Calculations on MoPt2Se5Te in Cm with HSE06 yield a computed smallest direct gap of 0.491 eV. Calculations on CdHg3P8Pb2Si2 in #5 with vdW-DF-cx (remark: doubtful: it includes the strain energy of another functional's geometry) yield an energy of formation of 0.01 eV per atom.